{"formula": "CsB3O5 (cesium triborate)", "sg": "Cc", "xc": "DFT (r2SCAN)", "largest coupling of a shear thickness vibration [%]": 11.0, "largest transverse coefficient e31,f of a clamped film [C/m²]": 0.40, "largest harvesting figure e31,f²/ε [GPa]": 2.5}